DFT results

rhombohedral K₂HfTe₃O₁₂ [R-3m] by r2SCAN => electrons per atom (filled shells, Te 5p) 1.2, band centre from the valence band top (filled shells, Te 5p) -5.62 eV, electrons per atom (filled shells, O 2p) 5.0, band centre from the valence band top (filled shells, O 2p) -2.25 eV
rhombohedral UN [R-3m] by r2SCAN => interband ε2 (3 eV) 6.5, interband ε2 (5 eV) 9.7
monoclinic C₃H₁₁IN₂ [P2₁/c] by r2SCAN+rVV10 => formation energy -0.28 eV/atom
orthorhombic Y₃Pd₄Ge₄ [Immm] by r2SCAN (remark: metallic, and in good metals electrons carry most of the heat) => bulk over shear modulus 1.87, longitudinal sound speed 5.11 km/s, transverse sound speed 2.86 km/s, mean sound speed 3.18 km/s, Debye temperature 357 K, minimum lattice thermal conductivity 0.86 W/(m K)
cubic Rb₄NaMg₃F₁₂ [Im-3m] by r2SCAN => net magnetic moment 0.05 μB/atom
urusovite (CuAlO(AsO₄)) by r2SCAN => bulk modulus 73 GPa
Ni5O4(AsO4)2 [C2] by HSE06 => calculated least direct gap 1.57 eV
orthorhombic Ni₄Ge₃Te [Pmm2] by r2SCAN => mean Bader charge (Ni) -0.14 e, mean Bader charge (Ge) 0.18 e, mean Bader charge (Te) 0.02 e
A15 W₃Si by r2SCAN => states at the Fermi level per eV per atom of its element (W 5d) 0.44, states at the Fermi level per eV per atom of its element (Si 3p) 0.091
tetragonal Cs₃AuF₆ [P4/mnc] by r2SCAN => electron mass (in the ab plane) 1.3 m_e, electron mass (along c) 12 m_e
orthorhombic TiVCo [Amm2] by r2SCAN => electrons per atom (filled shells, Ti 3d) 2.9, band centre from the Fermi level (filled shells, Ti 3d) -1.66 eV, electrons per atom (filled shells, V 3d) 4.0, band centre from the Fermi level (filled shells, V 3d) -1.78 eV, electrons per atom (filled shells, Co 3d) 7.9, band centre from the Fermi level (filled shells, Co 3d) -2.27 eV
trigonal MnNpI₆ [P-31m] by r2SCAN+U+rVV10 => quadrupole coupling size (I) 363 MHz, highest NQR line (I) 102 MHz
orthorhombic Sc₄ZnGaO [Cmcm] by r2SCAN => resistivity times mean free path along worst axis 41.0 ×10⁻¹⁶ Ω m²
rhombohedral Ba₃Ni₇B₂ [R-3m] by r2SCAN => states at the Fermi level 0.39 per eV per atom
tetragonal Cs₂AuHCl₆ [I4/mmm] by r2SCAN+rVV10 => electrons per atom (filled shells, Cs 5p) 6.0, band centre from the valence band top (filled shells, Cs 5p) -6.10 eV, electrons per atom (filled shells, Au 5d) 9.0, band centre from the valence band top (filled shells, Au 5d) -3.62 eV, electrons per atom (filled shells, H 1s) 0.5, band centre from the valence band top (filled shells, H 1s) -4.59 eV
rhombohedral Ni₂CuAuZn₄ [R-3m] by r2SCAN => states at the Fermi level 0.37 per eV per atom
tetragonal Sr₂Ir₄SbAs₃ [P-4m2] by r2SCAN => volume 19.5 Å³/atom
monoclinic NaLiAlF₅ [C2/c] by r2SCAN => field gradient Vzz (Na) 1.23 ×10²¹ V/m², field gradient's asymmetry (Na) 0.37, quadrupole coupling size (Na) 3.10 MHz, highest NQR line (Na) 1.59 MHz, field gradient Vzz (Li) 0.054 ×10²¹ V/m², field gradient's asymmetry (Li) 0.33
orthorhombic Hf₂Zn₃Ga₃ [Pmmm] by r2SCAN => formation energy -0.42 eV/atom
1T-SnSe2 [P-3m1] by r2SCAN+rVV10 => hole mass (in the ab plane) 1.1 m_e, hole mass (along c) 0.65 m_e
monoclinic Pb₂MnUO₆ [C2/m] by r2SCAN+U => nearest neighbours (U–O) 1.98 Å, nearest neighbours (Mn–O) 2.18 Å, nearest neighbours (Pb–O) 2.50 Å
VCoRuIr [Pmmm] by r2SCAN => net magnetic moment 0.00 μB/atom
monoclinic Rb₅Pu₂F₁₂ [C2/m] by HSE06 => calculated least direct gap 0.27 eV
monoclinic PdTe₂O₅ [C2/c] by r2SCAN+rVV10 => elastic constant (C44) 28.9 GPa, elastic constant (C55) 23.5 GPa, elastic constant (C66) 40.8 GPa, elastic constant (C15) -4.2 GPa, elastic constant (C25) -13.8 GPa, elastic constant (C35) 2.8 GPa